Simulation summary

* the reaction N(CH3)2* + H2O* → HN(CH3)2* + OH* on Mo(321): harmonic transition-state theory on rev-vdW-DF2 (remark: this method missed its lab check on barriers) log10 of the forward rate constant in s⁻¹ (200 °C, per site at unit coverages) 6.7, log10 of the forward rate constant in s⁻¹ (300 °C, per site at unit coverages) 7.6, log10 of the forward rate constant in s⁻¹ (400 °C, per site at unit coverages) 8.2, log10 of the backward rate constant in s⁻¹ (300 °C, per site at unit coverages) 3.9
* thermal ALD of Ni2Si on Ni-terminated δ-Ni2Si(100) (axes b < a < c) from NiCp(NO), then SiH2I2, doses: 10 Pa for 2 s then 100 Pa for 10 s, with 5 s purges: a mean-field microkinetic model on optB88-vdW//rev-vdW-DF2 (worse than guessing on published processes) (remark: this model missed its lab check; the precursor already loosens a ligand as it lands; the model has no sink for the precursor's carbon, so any that stays limits growth; some by-products' volatility is assumed; saturation is unsure, as dense layers rebuild the surface; self-limited growth, off the film's composition, with solid SiO2 favoured) net Ni growth per cycle (200 °C) 3.4 atoms/nm², net Si growth per cycle (200 °C) 6.8 atoms/nm²
* pyrite-type RhSe₂, r2SCAN structure: PBEsol + Boltzmann transport with a constant mean free path (remark: not checked against measurements) transverse orbital magnetoresistance Δρ/ρ (averaged over three axes, with field times mean free path at 100 T nm) 2.0 %, transverse orbital magnetoresistance Δρ/ρ (averaged over three axes, with field times mean free path at 1000 T nm) 36 %, longitudinal orbital magnetoresistance Δρ/ρ (averaged over three axes, with field times mean free path at 100 T nm) 1.0 %, longitudinal orbital magnetoresistance Δρ/ρ (averaged over three axes, with field times mean free path at 1000 T nm) 20 %
* D019 Al₃Y (P6₃/mmc), (11-20) top surface, current along [0001], single crystal with fully diffuse surfaces: r2SCAN + a Boltzmann size-effect model (remark: not checked against measurements; its bulk resistivity comes from a calculation that missed its lab check) square-wire resistivity at 295 K (5 nm wide) 19.0 μΩ cm, square-wire resistivity at 295 K (10 nm wide) 14.5 μΩ cm, square-wire resistivity at 295 K (20 nm wide) 12.0 μΩ cm
* hydroxylated α-cristobalite SiO₂(101) with 4.9 single silanols per nm², reaction O-MoCl3(OH)* + H2O → O-MoCl2(OH)2* + HCl (co-reactant's ligand exchange; following O-H* + MoCl5 → O-MoCl4* + HCl and then O-MoCl4* + H2O → O-MoCl3(OH)* + HCl; the grafted Mo is bonded to one O of the surface), 1.63 nm² cell: transition-state theory on HSE06-D3(BJ)//r2SCAN+rVV10 (remark: r2SCAN+rVV10 missed its lab check on barriers; the products lie above the transition state) log10 of the rate of crossing the barrier in s⁻¹ (from the gas at 1 Torr, per free site, 200 °C) 2.0, log10 of the rate of crossing the barrier in s⁻¹ (from the gas at 1 Torr, per free site, 300 °C) 1.9, log10 of the rate of crossing the barrier in s⁻¹ (from the gas at 1 Torr, per free site, 400 °C) 1.8, log10 of the rate constant of crossing the barrier in s⁻¹ (from the adsorbed state, 100 °C) 0.8, log10 of the rate constant of crossing the barrier in s⁻¹ (from the adsorbed state, 200 °C) 3.1, log10 of the rate constant of crossing the barrier in s⁻¹ (from the adsorbed state, 300 °C) 4.6
* gaseous TaF2(NH2), name: amidodifluorotantalum: ωB97M-V//ωB97X-D3(BJ) change in the cation's energy on relaxing from the neutral's geometry -0.10 eV
* amorphous Ta2O5 with 4.7 OH per nm², reaction O-H* + Ru(EtCp)2 → O-Ru(EtCp)* + EtCpH (Ru(EtCp)2 = bis(ethylcyclopentadienyl)ruthenium) at a full inhibitor layer of trimethoxy(propyl)silane (bound by Si(nPr)(OMe)3 + H* → SiC5H13O2* + CH4O; 1.6 per nm²), less one molecule per cell,, 1.27 nm² cell: r2SCAN+rVV10 (remark: not checked against measurements; from a constrained structure, not a true saddle; one patch of a glass that a learned potential made; the slab has a lower form) transition-state energy (relative to the separated reactants) -0.20 eV, activation barrier (from the adsorbed state) 0.97 eV, shift of the transition-state energy by the inhibitor (inhibited less uninhibited surface, each at its best site) -0.33 eV
* H adatom on a bare Al(111) slab, coverage 0.91 per nm²: RPA@PBEsol//r2SCAN+rVV10 (remark: not checked against measurements) adsorption energy (negative if bound) -2.02 eV
* reaction cyclo[CCHCHCHCH]* → CHCHCHCHC* on Si-terminated TiSi(210) (axes b < c < a): harmonic transition-state theory on optB88-vdW//rev-vdW-DF2 (remark: the same calculation in rev-vdW-DF2 missed its lab check on barriers; a much lower path may exist) log10 of the forward rate constant in s⁻¹ (200 °C) -4.0, log10 of the forward rate constant in s⁻¹ (300 °C) -1.0, log10 of the forward rate constant in s⁻¹ (400 °C) 1.2, log10 of the backward rate constant in s⁻¹ (300 °C) 1.2
* reaction Mo(Cp)* + H* → Mo* + CpH* on Mo/Si-terminated tetragonal MoSi2(110): RPBE//rev-vdW-DF2 (remark: this method puts whole depositions too far uphill) reaction energy (each species adsorbed separately) 1.76 eV
* gaseous MoEt, name: ethylmolybdenum: B2GP-PLYP-D3(BJ)//ωB97X-D3(BJ) (remark: not checked against measurements; spin-contaminated) vertical electron affinity 0.41 eV, adiabatic electron affinity 0.43 eV, anion vertical detachment energy 0.43 eV
* AlCl₃/diamond(100)-2×1 (bare, symmetric dimers), coverage 0.99 per nm², intact: r2SCAN+rVV10 (remark: this method missed its lab check; a lower magnetic state wasn't used; partly dissociated, with a bond stretched by over 18%) adsorption energy (against half a free Al2Cl6 molecule) -1.57 eV
* amidinate ligand loss from adsorbed Al(iPr-amd)(CH₃) to give Al(CH₃)* and iPr-amd* on the mixed Al–Ni termination of NiAl(110), iPr-amd: N,N'-diisopropylacetamidinate: rev-vdW-DF2 (remark: DFT didn't follow the whole path) Al-N distance in the transition state (breaking bond) 3.63 Å, magnitude of the transition state's imaginary frequency (rigid slab) 31 cm-1, net Bader charge on the adsorbate in the transition state -0.13 e, zero-point correction to the forward barrier -0.05 eV
* hydrogenated amorphous silicon carbide (SiC:H) with 42% H (modelled as Si40C44H60), reaction Si-C + H2O → Si-OH + H-C of one molecule with one Si-C bond, lowest found in a search over such bonds: r2SCAN+rVV10 (remark: this method missed its lab check on reaction energies; the glass is a bond-switching model) reaction energy (from the free gas and the empty glass, negative if favourable) -1.70 eV
* gaseous NbCl5(PH3)⁺, doublet, in loosely held pieces, cation of: pentachloro(phosphine)niobium: ωB97X-D3(BJ) (remark: DFT may falsely share the charge between the ion's pieces) shortest Nb-Cl distance 2.215 Å, Nb-P distance 4.192 Å
* bcc Ca: r²SCAN (remark: the lattice has imaginary phonons at 295 K in one or more functionals) lattice constant a 4.4239 Å; vs expt.: a = 4.477 Å (γ cI2)